Q: What does RPBE give for N diffusion along the Σ11 (113)[1-10] symmetric tilt grain boundary in bcc Mo (remark: the same calculation in r2SCAN missed its lab check)?
A: The segregation energy referenced to the solute's lowest-energy site in bulk Mo (negative values favor segregation) is -2.27 eV.